DFT results

Within DD-PBE0 on HSE06 geometries, a substitutional Ni impurity (Ni_Si) in Si (charge -2, spin 1, about C3v symmetry, nucleus: Si with 4 Si at 2.34 to 2.36 Å, 3.95 Å from the atom with the most spin, mean of 3 alike) (remark: the isotropic part lacks core polarization) is found to have a ²⁹Si isotropic hyperfine coupling constant of 4.25 MHz and a ²⁹Si dipolar hyperfine coupling T (A∥ = a_iso + 2T) of 0.17 MHz.